Within optPBE-vdW, a nanosheet of nickel dioxide in P63mc, No. 186 (N = 4 layers) is found to have an electron affinity (EA) of 7.39 eV.

Within PBEsol+D3(BJ), the (010) surface of Cu2SiS2Se in Imm2 (22.0 Å film) is found to have an electron affinity (EA) of 4.24 eV.

Within AM05, a Cu-for-Zn substitution (Cu_{Zn}) in a sheet of S2SnZn (substitution level 1/8) (remark: doubtful) is found to have an electron affinity (EA) of 5.55 eV.

Within mBEEF, the (010) surface of AgAlS2 in Pna21 (15.7 Å film) is found to have an electron affinity (EA) of 3.71 eV.

Within HSE12, the (100) surface plane of Al6AsSb5 in C2, No. 5 (6.4-Å-thick slab) is found to have an electron affinity (EA) of 4.75 eV.

The (010) surface plane of C2CsK in Pnma, No. 62 (14.6-Å-thick slab) was studied in SG4, where its electron affinity (EA) equals 0.76 eV.

The (100) surface plane of I5In4Rb in I4/m, No. 87 (10.9-Å-thick slab) was studied in HSE, where its electron affinity (EA) equals 2.45 eV.

Within r²SCAN, the (001) surface plane of NdS6Y3 in P21/m, No. 11 (10.6-Å-thick slab) is found to have an electron affinity (EA) of 4.25 eV.

Within GGA-PBEsol, the (001) surface of Ba2SeTe in Pmmn (9.6 Å film) is found to have an electron affinity (EA) of 2.72 eV.

Within HSE, the (100) surface plane of tetragonal barium peroxide in I4/mmm, No. 139 (20.8-Å-thick slab) is found to have an electron affinity (EA) of 1.25 eV.

The (001) surface of MgB2C2 in Pnnm (5.5 Å film) was studied in r²SCAN, where its electron affinity (EA) equals 3.73 eV.

The (100) surface plane of Pb5S4Te in Immm, No. 71 (8.5-Å-thick slab) was studied in N12-SX, where its electron affinity (EA) equals 3.04 eV.

Within HSE, the (001) surface plane of cobalt tellurite in Pnma, No. 62 (10.5-Å-thick slab) (remark: not the ground state) is found to have an electron affinity (EA) of 2.57 eV.

Within DFT-LDA, an As-for-S substitution (As_{S}) (site 2 of 2) in a sheet of Mo2S2SeTe (12.5% As substitution) (remark: doubtful) is found to have an electron affinity (EA) of 5.11 eV.

The (001) surface plane of MoO2Rb2S2 in C2/c, No. 15 (8.4-Å-thick slab) was studied in HSE, where its electron affinity (EA) equals 2.81 eV.

A nanosheet of Ga2InTe3 was studied in r²SCAN, where its electron affinity (EA) equals 3.53 eV.